First-principles data

Q: What does HSE06 give for gamma-disodium tetrafluoroberyllate?
A: The theoretical minimum direct energy gap is 9.14 eV and the theoretical E_gap with SO coupling is 9.14 eV.

Task: estimate the HSE06 result for NaLiSc2F8 (space group Cmmm).
Answer: theoretical minimum direct energy gap 8.46 eV and theoretical E_gap with SO coupling 8.46 eV

Task: estimate the HSE06 result for half-Heusler BiCoZr.
Answer: theoretical minimum direct energy gap 2.27 eV, theoretical E_gap with SO coupling 1.25 eV and theoretical SOC-corrected minimum direct gap 2.13 eV

Task: estimate the HSE06 result for trigonal Ag2H6K3Na (space group P-3m1, no. 164).
Answer: theoretical minimum direct energy gap 2.91 eV and theoretical E_gap with SO coupling 2.75 eV

Task: estimate the HSE06 result for orthorhombic thallium trichlorostannate (TlSnCl3) (space group Cmcm, no. 63).
Answer: theoretical minimum direct energy gap 2.90 eV, theoretical E_gap with SO coupling 2.48 eV and theoretical SOC-corrected minimum direct gap 2.79 eV

Task: estimate the HSE06 result for triclinic Sb2Se (space group P1, no. 1).
Answer: theoretical minimum direct energy gap 0.90 eV, theoretical E_gap with SO coupling 0.64 eV and theoretical SOC-corrected minimum direct gap 0.82 eV

Task: estimate the r²SCAN result for cubic LiO2Rh.
Answer: theoretical minimum direct energy gap 1.85 eV

Q: What does HSE06 give for C7H5BrO2 (space group P21/c)?
A: The theoretical minimum direct energy gap is 3.26 eV and the theoretical E_gap with SO coupling is 3.19 eV.

Task: estimate the HSE06 result for triclinic C13H12N2O (space group P-1, no. 2).
Answer: theoretical minimum direct energy gap 4.19 eV and theoretical E_gap with SO coupling 4.17 eV

Q: What does HSE06 give for tetragonal BaIn2O6Sr2 (space group I4mm, no. 107)?
A: The theoretical minimum direct energy gap is 3.06 eV and the theoretical E_gap with SO coupling is 2.18 eV.

Q: What does HSE06 give for triclinic C12H24CuN10O8 (space group P-1, no. 2)?
A: The theoretical minimum direct energy gap is 4.26 eV.

Q: What does HSE06 give for trigonal Br6CsLiU (space group P-31c, no. 163)?
A: The theoretical minimum direct energy gap is 3.13 eV.

Q: What does HSE06 give for orthorhombic AmCdCsTe3 (space group Cmcm, no. 63)?
A: The theoretical minimum direct energy gap is 0.83 eV.

Q: What does HSE06 give for trigonal NaO6TaTe (space group P-31c, no. 163)?
A: The theoretical minimum direct energy gap is 4.36 eV, the theoretical E_gap with SO coupling is 4.22 eV and the theoretical SOC-corrected minimum direct gap is 4.32 eV.

Q: What does HSE06 give for monoclinic BeCsSe3Tm (space group P2_1/m, no. 11) (remark: 4f levels left out)?
A: The theoretical minimum direct energy gap is 2.89 eV.

Q: What does HSE06 give for orthorhombic Br7Cs3Pu2 (space group Cmmm, no. 65)?
A: The theoretical minimum direct energy gap is 0.93 eV.

Task: estimate the HSE06 result for tetragonal CaF6Mn2 (space group P4_2/mnm, no. 136).
Answer: theoretical minimum direct energy gap 5.47 eV

Q: What does HSE06 give for Na2LiCrF6 (space group P21/c)?
A: The theoretical minimum direct energy gap is 5.95 eV.

Q: What does HSE06 give for Ta2Co2GaSb (space group I-42d)?
A: The theoretical minimum direct energy gap is 1.43 eV, the theoretical E_gap with SO coupling is 1.38 eV and the theoretical SOC-corrected minimum direct gap is 1.38 eV.

Q: What does HSE06 give for scheelite LuNbO4 (space group I41/a)?
A: The theoretical minimum direct energy gap is 5.45 eV and the theoretical E_gap with SO coupling is 5.32 eV.

Task: estimate the HSE06 result for orthorhombic S5SeY4 (space group Immm, no. 71).
Answer: theoretical minimum direct energy gap 1.23 eV and theoretical E_gap with SO coupling 1.20 eV

Task: estimate the HSE06 result for monoclinic La2PaRb2S6 (space group C2/m, no. 12).
Answer: theoretical minimum direct energy gap 2.04 eV

Q: What does HSE06 give for orthorhombic KO6SbW (space group Ima2, no. 46)?
A: The theoretical minimum direct energy gap is 4.67 eV, the theoretical E_gap with SO coupling is 4.44 eV and the theoretical SOC-corrected minimum direct gap is 4.56 eV.

Q: What does r2SCAN+U give for monoclinic MoNa2O4Sc (space group P2/m, no. 10)?
A: The theoretical minimum direct energy gap is 3.53 eV.